DFT-r2SCAN predicts that Ag diffusion along the (101̄1)[12̄10] symmetric tilt grain boundary in hcp Ru (remark: this method missed its lab check) has a diffusion activation energy along [12̄10], including any defect formation of 3.64 eV, a diffusion activation energy along [101̄2̄], including any defect formation of 4.25 eV, an activation energy in the easiest direction minus the bulk value of -1.16 eV and a minimum Qgb plus segregation energy, relative to lattice diffusion of -1.47 eV.